Cs2Li2MgZnS4 (C222)
functional: r²SCAN+D4
remark: doubtful: it includes the strain energy of another functional's geometry
energy of mixing ΔE<sub>mix</sub> (reference states: CsLiMgS<sub>2</sub> and CsLiZnS<sub>2</sub>, both in space group I-4m2): 3.055 meV per atom